gaseous TeHEt (name: ethylhydridotellurium) was studied in ωB97X-D3(BJ), where its center–ligand internuclear distance R(Te–H) equals 1.652 Å, its center–ligand internuclear distance R(Te–C) equals 2.138 Å and its θ(C–Te–H) equals 94 °.